formula, functional, remark, migration energy of the Cu–vacancy pair on Ru sites [eV]
Cu diffusion in bulk Ru, r2SCAN+rVV10, the same calculation in r2SCAN missed its lab check, 2.16